Computed values

subsurface interstitial F under the Ti(0001) surface, 1.9 F atoms/nm², most stable site up to 2.15 Å deep; rev-vdW-DF2 (remark: magnetic, but relaxed without spin); height of F relative to the top atomic plane of the clean surface: -0.95 Å; minimum F–Ti interatomic distance: 2.14 Å; atoms-in-molecules (AIM) charge of fluorine: -0.93 e
F in place of one Ni atom 5.2 Å below the ferromagnetic Ni(100) surface; rev-vdW-DF2; height of F relative to the top atomic plane of the clean surface: -4.94 Å; F displacement from the ideal lattice site: 0.46 Å; minimum F–Ni interatomic distance: 2.16 Å; atoms-in-molecules (AIM) charge of fluorine: -0.70 e; change in the slab's magnetic moment: -0.1 Bohr magnetons; maximum displacement of the host atoms: 0.07 Å
F/Ru(101̄0), most favorable site of the most weakly adsorbed atom at a surface coverage of 10.1 F atoms per nm² (7 per supercell), the rest left on the surface; rev-vdW-DF2; height of F relative to the top atomic plane of the clean surface: 1.29 Å; minimum F–Ru interatomic distance: 2.11 Å; shortest distance from this fluorine atom to another fluorine atom of the layer: 2.73 Å; atoms-in-molecules (AIM) charge of fluorine: -0.58 e